First-principles data

## orthorhombic GeSe2 (germanium(IV) selenide) (#43), free holes
HSE06 + spin-orbit coupling results
Seebeck coefficient at 900 K (doping 1e+18 per cm³): 806 μV/K
Seebeck coefficient at 900 K (doping 1e+19 per cm³): 608 μV/K
Seebeck coefficient at 900 K (doping 1e+20 per cm³): 410 μV/K
Seebeck coefficient at 900 K (doping 1e+21 per cm³): 215 μV/K

## Ti4SnO10 (P-1), electrons
HSE06 + spin-orbit coupling results
Seebeck coefficient at 900 K (doping 1e+18 per cm³): -753 μV/K
Seebeck coefficient at 900 K (doping 1e+19 per cm³): -555 μV/K
Seebeck coefficient at 900 K (doping 1e+20 per cm³): -359 μV/K
Seebeck coefficient at 900 K (doping 1e+21 per cm³): -181 μV/K

## monoclinic BaTiGeO5 (#15), mobile electrons
HSE06 + spin-orbit coupling results
Seebeck coefficient at 900 K (doping 1e+18 per cm³): -751 μV/K
Seebeck coefficient at 900 K (doping 1e+19 per cm³): -553 μV/K
Seebeck coefficient at 900 K (doping 1e+20 per cm³): -357 μV/K
Seebeck coefficient at 900 K (doping 1e+21 per cm³): -172 μV/K

## BiSeI (Pnma), holes
r²SCAN + spin-orbit coupling results
remark: The undoped crystal's own electrons and holes change the coefficient by 10 μV/K or more up to 10¹⁸ per cm³ at 900 K, and the second set's often at heavier doping and lower temperature too. Those values hang on the gap, and on giving electrons and holes the same relaxation time. r2SCAN usually makes a gap too narrow. HSE06 gives these bands a gap of 1.39 eV
Seebeck coefficient at 900 K (doping 1e+18 per cm³): 371 μV/K
Seebeck coefficient at 900 K (doping 1e+19 per cm³): 550 μV/K
Seebeck coefficient at 900 K (doping 1e+20 per cm³): 360 μV/K
Seebeck coefficient at 900 K (doping 1e+21 per cm³): 174 μV/K

## orthorhombic BiSbO3 (#58), free holes
r²SCAN + spin-orbit coupling results
Seebeck coefficient at 900 K (doping 1e+18 per cm³): 830 μV/K
Seebeck coefficient at 900 K (doping 1e+19 per cm³): 632 μV/K
Seebeck coefficient at 900 K (doping 1e+20 per cm³): 434 μV/K
Seebeck coefficient at 900 K (doping 1e+21 per cm³): 238 μV/K

## tetragonal Ag2InBS4 (#82), mobile electrons
HSE06 + spin-orbit coupling results
Seebeck coefficient at 900 K (doping 1e+18 per cm³): -445 μV/K
Seebeck coefficient at 900 K (doping 1e+19 per cm³): -252 μV/K
Seebeck coefficient at 900 K (doping 1e+20 per cm³): -96 μV/K

## rhombohedral Be2SiO4 (beryllium orthosilicate) (#148), mobile electrons
HSE06 + spin-orbit coupling results
Seebeck coefficient at 900 K (doping 1e+18 per cm³): -549 μV/K
Seebeck coefficient at 900 K (doping 1e+19 per cm³): -352 μV/K
Seebeck coefficient at 900 K (doping 1e+20 per cm³): -168 μV/K

## Ca3Lu4O9 (R3), holes
r²SCAN + spin-orbit coupling results
remark: The holes are so heavy that they may hop rather than move in bands, which the calculation assumes
Seebeck coefficient at 900 K (doping 1e+18 per cm³): 822 μV/K
Seebeck coefficient at 900 K (doping 1e+19 per cm³): 623 μV/K
Seebeck coefficient at 900 K (doping 1e+20 per cm³): 425 μV/K
Seebeck coefficient at 900 K (doping 1e+21 per cm³): 228 μV/K